Crystal & Space group & System & lab value & Method & E$_{form}$ [eV atom⁻¹] \\
\hline
SrCuScF$_{6}$ & No. 163 & - & - & r2SCAN & -3.48 \\
Y2MoO7 & Immm & - & - & r2SCAN+rVV10 & -2.60 \\
Cu$_{5}$Si$_{2}$ & No. 12 & - & - & r2SCAN & -0.04 \\
YAlB$_{4}$ & No. 65 & - & - & r2SCAN & -0.54 \\
NbCrP$_{3}$ & No. 11 & - & - & r2SCAN+rVV10 & -0.65 \\
MnZr$_{3}$N$_{5}$ & No. 10 & - & - & r2SCAN & -1.50 \\
Hf2TiN4 & Pnma & - & - & r2SCAN & -1.81 \\
KClO3 & P-6 & - & KClO3 (P21/m): formation enthalpy -391 kJ/mol (298 K) & r2SCAN & -0.80 \\
Cu$_{3}$AsP & No. 63 & - & - & r2SCAN+rVV10 & -0.01 \\
CuHgO$_{2}$ & No. 12 & - & - & r2SCAN+U & -0.61 \\
Na5GeP3 & P21/c & - & - & HSE06 & -0.42 \\
ZrO$_{2}$ & No. 61 & - & ZrO2 (monoclinic, P21/c): formation enthalpy -1100.6 kJ/mol (298 K) & r2SCAN & -3.68 \\
Hf$_{2}$Ni$_{9}$Ge & No. 123 & - & - & PBEsol & -0.46 \\
CuScO3 & R3c & - & - & r2SCAN+U & -2.17 \\
La$_{2}$WO$_{5}$(O$_{2}$) & No. 1 & - & - & r2SCAN+rVV10 & -2.93 \\
Zn$_{2}$OTe & No. 4 & - & - & r2SCAN+rVV10 & -1.02 \\
MoCrGe$_{4}$ & No. 22 & - & - & PBEsol & -0.04 \\
Sr$_{2}$Al$_{2}$SiO$_{7}$ & No. 4 & - & Sr2Al2SiO7 (P-421m): formation enthalpy -941.83 kcal/mol (298 K) & r2SCAN & -3.33 \\
Ni$_{2}$FeNbO$_{6}$ & No. 146 & - & - & PBE0 & -1.98 \\
La$_{2}$NbO$_{4}$ & No. 119 & - & - & r2SCAN & -3.19 \\
ZnAl$_{2}$TaS$_{6}$ & No. 13 & - & - & r2SCAN+rVV10 & -1.18 \\
Na$_{2}$OsF$_{7}$ & No. 12 & - & - & r2SCAN & -2.37 \\
Mg2WFe & F-43m & - & - & r2SCAN & 0.52 \\
Sc$_{2}$SiSe$_{5}$ & No. 12 & - & - & r2SCAN+rVV10 & -1.42 \\
ZrAl3-type Pd$_{3}$Tl & No. 139 & - & - & r2SCAN & -0.25 \\
ZnScNb2N5 & Pnma & - & - & r2SCAN & -1.09 \\
RuO3 & R-3c & - & - & r2SCAN+rVV10 & -0.81 \\
IrTeF$_{7}$ & No. 14 & - & - & r2SCAN+rVV10 & -1.91 \\
CuInSnGeAs$_{4}$ & No. 82 & - & - & r2SCAN & -0.15 \\
AlRuO$_{4}$ & No. 109 & - & - & r2SCAN & -1.99 \\
Zn4MoN4 & P21 & - & - & r2SCAN & -0.28 \\
Pd2Se3 & P-31m & no spin & - & r2SCAN+rVV10 & -0.29 \\